First-principles data

PuSn2Sb (space group P4/mmm) by r2SCAN+rVV10 -> colour CIELAB (L*) 86, colour CIELAB (a*) 0.00, colour CIELAB (b*) 6, colour CIELAB (C*) 6
monoclinic PaAuTlTe4 (space group P21/m) by r2SCAN+rVV10 -> calculated band gap with spin-orbit coupling 0.00 eV